Compound; Space group; System; Method; Remark; Result
wurtzite GaN; P63mc; Ca on Ga's site next to P on N's site; DFT-HSE06; "Ca_Ga–P_N(+5) can rearrange into a lower defect; Ca_Ga–P_N(+5) may not be converged; Ca_Ga–P_N can rearrange into a lower defect; shallow levels aren't counted"; maximum stable defect charge q 5 e
ZnSe; -; (N_Se–Li_Zn) defect complex; DFT-HSE06; "the host may rearrange around Li_Zn–N_Se(+1); shallow levels aren't counted"; maximum stable defect charge q 1 e
β-Ga2O3; C2/m; Ca on Ga's site next to Si on Ga's site; DFT-HSE06; shallow levels aren't counted; "maximum stable defect charge q 1 e; lowest stable net charge 0 e"
GaAs; -; (Vac_As–Se_As) defect complex; DFT-HSE06; "Se_As–v_As can rearrange into a lower defect; shallow levels aren't counted"; maximum stable defect charge q 2 e